Calculated properties

SiC (P6_3mc), recoil event initiated on the silicon sublattice, 4H polytype, on one of the polytype's inequivalent sites, bonded to 4 C, 192-atom cell at 0 K, kicked along [1 -0.61 -0.39 0.7], 33° from pointing at a bonded neighbour, on a line that passes 0.7 Å from the Si atom 3.0 Å ahead, one trajectory after a recoil of 81 eV; r2SCAN molecular dynamics; PKA displacement at t = 415.01 fs 0.11 Å